At the HSE06 on r2SCAN geometries level, the 90-degree Shockley partial in BAs (space group F4̄3m) (Burgers vector 1/6⟨112⟩, line along ⟨110⟩, glide plane (111), core structure: glide set, with the single-period reconstruction, dipole array with cores 16 Å apart) (remark: not checked against measurements; the cell has little or no gap, so it may not be converged) shows a total energy per unit length of dislocation line, E_core + Eel + ESF, As/B core average of 1.003 eV/Å.

At the HSE06 on r2SCAN geometries level, the non-dissociated screw dislocation in ZnSe (space group F4̄3m) (b = 1/2⟨110⟩, line direction ⟨110⟩, lowest-energy core found, periodic dislocation dipole, core separation 20 Å) (remark: not checked against measurements) shows a dislocation energy per unit length, including core and elastic contributions of 0.536 eV/Å.